First-principles data

At the HSE12s level, tetragonal SiS2 (I-42d) (+2.25% uniaxial strain along [110]) shows a calculated band gap of 4.4 eV. According to mBEEF, CdN2Si (I-42d) (at 15 gigapascals) has a calculated band gap of 2.7 eV. At the M06-SX level, antiperovskite CSc3Sn shows a calculated band gap of 0.0 eV. At the r2SCAN+D3(BJ)-ATM level, CdMgSSe2Sn (Cm) shows a calculated band gap of 0.5 eV. At the HSE06 level, Cd5HgS8Zn2 (P3m1) shows a calculated band gap of 1.7 eV. According to HSE03, AgAsSr2 (Fm-3m) has a calculated band gap of 0.2 eV. At the HSE06 level, Pd3Pt (Pm-3m) (constrained to the PtNi3 lattice) shows a calculated band gap of 0.0 eV. At the r2SCAN0 level, bismuth indate (Pna2_1) (+1.5% biaxial strain parallel to (010)) shows a calculated band gap of 5.3 eV. At the evGW0@r2SCAN level, Al2N4ScY (P2/m) (+3.6% biaxial strain parallel to (001)) (remark: doubtful: the result may have an error that comes from the set-up or the analysis) shows a calculated band gap of 1.8 eV. At the LAK level, AlN4Sc2Y (R3m) shows a calculated band gap of 0.8 eV. According to HSE06+D3(BJ), HfTiSe4 (P2/m) has a calculated band gap of 0.2 eV. According to CAM-B3LYP, Al3GaInN5 (R3m) (-1.5% biaxial strain parallel to (0001)) (remark: doubtful: the k-mesh, or the interpolation on it, may be too coarse) has a calculated band gap of 6.4 eV. Experiment gives PtSe2 (1T, P-3m1) a band gap of 0.62 eV (film, bilayer, scanning tunneling spectroscopy). According to HSE06+D3(BJ), 1T-platinum diselenide (+0.5% strain applied along the [11-20] axis) (remark: doubtful: it relaxed to a cell whose proportions differ from the given one's by over 8%) has a calculated band gap of 0.0 eV. At the HISS+SOC level, CNbTa (Fmmm) shows a calculated band gap of 0.0 eV. As measured, unstrained MoIr (Pmma) has a band gap of 0 eV (a metal, no gap). At the HSE06 level, B19 MoIr (Pmma) (+2% biaxial strain in the (001) plane) shows a calculated band gap of 0.0 eV. According to HSE06, Co3Fe2Pt (P4mm) (remark: doubtful: the cell isn't fully relaxed) has a calculated band gap of 0.0 eV. According to vdW-DF2, vanadium pentafluoride (P4/n) (at 1.5 gigapascals) has a calculated band gap of 3.0 eV. According to PBEsol, B4Co4Mn3Ni (Amm2) has a calculated band gap of 0.0 eV. Measurements on SiO2 (amorphous, fused silica) find a band gap of 9.0 eV (298 K). At the r2SCAN-L level, alpha-cristobalite silica (P4_12_12) shows a calculated band gap of 6.0 eV. According to HSE06+D3(BJ), CaO2Tl2 (R-3m) has a calculated band gap of 2.3 eV. According to PBEsol, B5N4P (I-4) (+1.6% strain applied along the [001] axis) has a calculated band gap of 2.8 eV. According to HSEsol, Cd3SnSe4 (I-42m) (+2% uniaxial strain along [100], other dimensions held) has a calculated band gap of 1.5 eV. According to HISS, Co2MgScY (I-4m2) has a calculated band gap of 0.0 eV. According to SOGGA, GaAl2BN4 (I-4) (-3% biaxial strain in the (001) plane, other dimensions held) has a calculated band gap of 3.0 eV.